crystal, space group, system, functional, remark, result
surface decomposition of MoBr₄* to MoBr₃* + Br* on the Si termination of Mo₅Si₃(110), -, -, optB88-vdW//rev-vdW-DF2, the same calculation in rev-vdW-DF2 missed its lab check; it probably has a faster way to split; no saddle was found on the path, "barrier along the proposed path, relative to the adsorbed reactant 0.41 eV; highest energy on the proposed pathway, relative to the vapor-phase reactant -2.72 eV"
a shorted capacitor of polar (Pca21) Hf0.5Zr0.5O2 (001) between Mo(110) electrodes, -, "8 cation planes thick, ordered alloy, bcc Mo strained to fit the film, abrupt single-domain model, polarization counted from cubic fluorite, with 1/2 N added for each outermost cation at its top interface, polarized away from the top interface", LDA on r²SCAN+rVV10 geometries, not checked against measurements, out-of-plane electric field in the film (negative when opposite to the polarization) 0.8 MV/cm
amorphous hydrogenated silicon carbide (a-SiC:H) containing 42 at.% hydrogen (Si₄₀C₄₄H₆₀ model), -, "reaction Si-Si + CH3OH → Si-OCH3 + H-Si of one molecule with one Si-Si bond, for a typical Si–Si bond of 2.38 Å, with 3 C and 1 Si neighbors on the attacked atom and 3 C and 1 Si on the leaving atom, whose other bonds make angles of 97°, 109° and 115° with this bond", rev-vdW-DF2 on r²SCAN+rVV10 geometries, not checked against measurements; the glass is a bond-switching model, pre-reactive complex energy relative to the separated reactants (free molecule and empty glass) -0.65 eV
elementary step SiH₄* → SiH₃* + H* on NiSi₂(111) (Si termination) with CH₂CHCH₂ pre-adsorbed at 5.2 per nm², -, lateral cell area: 1.15 nm², harmonic transition-state theory on rev-vdW-DF2, this method missed its lab check on clean surfaces' barriers; the layer has a lower arrangement that the search missed; the surface itself rearranges; the search may have missed a lower arrangement of the layer, "base-10 logarithm of the reaction probability per incident gas molecule at 300 °C, if not blocked by the layer -13.2"
β-silicon nitride, -, "Agᵢ defect, charge -2, spin 1/2, about Cs symmetry, nucleus: Si with 4 N at 1.69 to 1.75 Å, 3.2 Å from the atom with the most spin, mean of 2 alike", HSE, this charge is never the stable one, local spin population from Voronoi analysis 0.009 electrons; s contribution to the site's PAW-sphere spin magnetisation 0.004 electrons; integrated p spin density inside the atomic PAW sphere 0.005 electrons; integrated d spin density inside the atomic PAW sphere 0.001 electrons
GeSe₂ with an amorphous structure, -, "reaction Ge-Se + H2O → Ge-OH + H-Se of one molecule with one Ge-Se bond, at a typical Ge–Se–Ge linkage of 78°, breaking bond 2.39 Å, target Ge bonded to 4 Se, leaving Se to 2 Ge", PBE0-D3(BJ) on r²SCAN+rVV10 geometries, a learned potential made the glass, "calculated electronic gap of the cell at k = 0 before the gas molecule enters 2.39 eV; calculated E_g (supercell, Γ, pre-reaction complex) 2.43 eV; calculated zone-centre energy gap of the cell at the product geometry 2.34 eV"
zinc blende indium phosphide, "F-43m, no. 216", "Cl(P) defect, zero net charge, vacancy-interstitial-type complex with chlorine off-center, concentration 1x10^20 cm^-3", r²SCAN + T-matrix and Boltzmann transport, "this method missed its lab check; rough, as an atom is too loosely held to be harmonic", phonon thermal conductivity at 300 K with mean free paths limited to 20 nm by boundary scattering 3.02 W/m-K; phonon thermal conductivity at 300 K with mean free paths limited to 100 nm by boundary scattering 5.21 W/m-K; phonon thermal conductivity at 300 K with mean free paths limited to 1000 nm by boundary scattering 7.72 W/m-K
sulfur vacancy with an added chlorine atom near the interface of amorphous SiO₂ deposited on monolayer MoS₂, -, "1.5 Å inside the MoS₂ monolayer, measured from interface 1", HSE06+D3(BJ), one site in one model; shallow levels aren't counted, stable defect charge at E_F = E_V of 1L-MoS₂ 1 e; most stable charge state for E_F at the CBM of single-layer MoS₂ -1 e
diamond cubic silicon, "Fd-3m, no. 227", "(S(Si) + Clᵢ) complex, q = 0, point group Cs", r²SCAN, -, "S–Si separation averaged over 2 neighbours of the defect's sulfur atom (64-site supercell, single-k-point sampling) 2.169 Å; d(Cl–Si) at the defect (64-atom host supercell, 1 k-point) 2.135 Å; total spin moment m_spin 1 μ_B"
the gas-phase dissociative electron attachment e⁻ + RhCp(NH3) → Rh(NH3)⁻ (as loosely held pieces) + Cp, -, -, CCSD(T)//ωB97X-D3(BJ), not checked against measurements, thermochemical threshold at 0 K 3.12 eV
corundum (aluminum oxide), -, "(Y(Al) + V(O)) complex, total magnetic moment 0 μB for q = +2 and 1 μB for q = +1, metastable configuration at q = +1", DD-r²SCAN, -, charge-state transition level (+/2+) referenced to the VBM 4.75 eV; charge-state transition level (+/2+) under the CBM 5.40 eV
the reaction Mo(N(CH3)2)4* → Mo(CH3NCH2)(N(CH3)2)3* + H* on Mo(321) precovered with 3.0 N(CH3)2 per nm², -, 1.67 nm² cell, rev-vdW-DF2, this method missed its lab check on clean surfaces' barriers, "activation energy from the adsorbed reactant 0.47 eV; transition-state energy referenced to the vapor-phase reactant -1.55 eV; transition-state energy relative to that on the clean surface, both referenced to the gas phase 2.28 eV"
monoclinic ZrO₂(-111) bearing 4.5 bridging OH per nm² (hydroxylated), -, "reaction O-H* + Zr(MeCp)2Me(OMe) → O-Zr(MeCp)2Me* + MeOH (first ligand exchange), lateral cell size 1.33 nm²", transition-state theory on HSE06-D3(BJ)//r²SCAN+rVV10, r2SCAN+rVV10 missed its lab check on barriers; a higher saddle may lie on the way; the products lie above the transition state, "log10 k for the surface reaction of the adsorbed reactant (k in s⁻¹, 100 °C) 5.5; log10 k for the surface reaction of the adsorbed reactant (k in s⁻¹, 200 °C) 7.1; log10 k for the surface reaction of the adsorbed reactant (k in s⁻¹, 300 °C) 8.2; log10 k for the surface reaction of the adsorbed reactant (k in s⁻¹, 400 °C) 9.0"
perovskite-type SrZrO₃ incorporating 1 Y on the Zr sublattice and 1 H in the interstices per 8 formula units, -, "stress-free P1 cell, most stable ordering found, pseudocubic frame with a ≤ b ≤ c, single-domain state at 0 K, strain held fixed", DFT-LDA, "not checked against measurements; the cell is polar, so this may be a frozen ferroelectric's response", "large-signal ε_r (E ∥ c, ±1 MV/cm) 32.9; dielectric polarization induced by a c-axis bias of 1 MV/cm of the stiffer polarity 2.80 μC/cm2; energy-storage density W at E = 1 MV/cm (E ∥ c, stiffer polarity) 1.39 J/cm³; field-induced polarisation along c at 1 MV/cm, softer sense 2.85 μC/cm2; ESD at 1 MV/cm (along c, softer polarity) 1.43 J/cm³"
hexagonal molybdenum ditelluride, -, Pb(Mo) defect, r²SCAN+rVV10, -, "closest lead–tellurium distance, charge state +1 2.93 Å; off-center displacement of Pb (charge state +1) 0.11 Å; closest lead–tellurium distance, charge state 0 2.92 Å; off-center displacement of Pb (charge state 0) 0.14 Å; closest lead–tellurium distance, charge state -1 2.92 Å; off-center displacement of Pb (charge state -1) 0.18 Å"
the reaction CH3N* → CH3* + N* on Al/Ru-terminated RuAl(110), -, -, rev-vdW-DF2, not checked against measurements, Δ_rE for separately adsorbed species 0.04 eV
Al2SbAs, P-4m2, "O on Sb's site, an ordered alloy", HSE, this method missed its lab check, most positive stable charge state 1 e; q_min (lowest stable charge state) -1 e
tetragonal rutile tin dioxide, -, "S(O) defect, charge state 0, defect concentration 1×10²⁰ cm⁻³, orientational average", r²SCAN + T-matrix and Boltzmann transport, this method missed its lab check, "LTC at 300 K with the defect modelled solely by its mass difference ΔM 46.1 W/m-K; κ_L (300 K, defect IFC perturbation only) 36.2 W/m-K"
polar Pca2₁ ZrO₂ containing In on 6.25% of cation sites together with compensating O-site vacancies on 1.56% of O sites, -, "ε_xx = ε_yy = -2% referred to the polar phase's (001) plane, this phase's own lowest-energy orientation, one SQS realization, Zr₃₀In₂O₆₃", r²SCAN+rVV10, -, effective CN of In 6.1; average bond distance of In to its bonded neighbors 2.182 Å; effective CN of Zr 6.7; average bond distance of Zr to its bonded neighbors 2.141 Å; effective CN of O 3.4; average bond distance of O to its bonded neighbors 2.142 Å
bare Co(0001), -, "adsorbed product of the step H2 → H* + H* (H2 dissociates at a bond to H), coverage 1.19 per nm²", r²SCAN on r²SCAN+rVV10 geometries, the product may have lower forms, WF after adsorption 4.99 eV
O interstitial near the SiO₂/GaN(1-100) interface, -, "5.4 Å into the GaN from interface 1, bonded to 4 Ga at charge +2, bonded to 1 Ga + 1 N at charge 0", r²SCAN, one site in one model; shallow levels aren't counted; includes a wider rearrangement of the stack; the defect moves or rebonds away from this site, "stable charge state at the VBM of GaN 2 e; q(E_F = E_CBM), GaN 0.00 e"
Pca2₁ HfO₂ with 3.12% Al on cation sites and 1.56% H on anion sites, -, "cell and ions relaxed to zero stress, single Hf₃₁AlO₆₃H SQS cell", HSE, not checked against measurements, calculated band-gap energy (counting any defect levels) 5.88 eV
glassy Ga₂O₃, -, "Ga atom (neighbours O at 1.90, 1.94, 1.96, 1.96 and 1.98 Å; nearest metal Ga at 2.88 Å; 2.7 Å from the defect) at an O vacancy (charge +2; the missing O was bonded to 4 Ga; nearest metals Ga at 2.0 Å, Ga at 2.1 Å, Ga at 2.5 Å, Ga at 2.7 Å and Ga at 3.1 Å)", HSE06 ΔSCF on r²SCAN geometries, "not checked against measurements; a learned potential made the glass; without the cell's charged background, about 0.2 eV higher per unit of positive charge", Ga 2p XPS binding energy shift vs. the mean over Ga atoms in the defect-free film 0.19 eV
bare Cu(111) surface, -, "O atom (bonded to C and Si) of intact adsorbed SiMe(OMe)3, 1.14 nm⁻² coverage", r²SCAN+rVV10, -, length of the O–C bond 1.43 Å; length of the O–Si bond 1.63 Å; height z (z = 0 at the top heavy atom of the adsorbate-free surface) 4.5 Å